Simulation summary

formula & system & method & remark & energy barrier for the domain wall to step through the defect in the easier direction [eV] & ΔE‡ of the domain-wall step through the defect, harder direction [eV] & highest overall energy barrier for domain-wall motion past the defect in the easier direction [eV] & overall DW propagation barrier across the defect site (harder direction) [eV] & pristine-wall migration barrier for the same area of wall [eV] \\
\hline
Mg_Al–O_N pair at the 180° (11$\bar{2}$0) domain wall in wurtzite AlN & the armchair inversion boundary, charge 0, defect at (0.333, 0.667, 0) and (0.333, 0.667, -0.5) of the non-polar parent's cell, one defect per 107 Å² of wall, wall moving held flat & LDA on r²SCAN+rVV10 geometries & not checked against measurements & 1.531 & 1.813 & 2.028 & 2.521 & 1.946 \\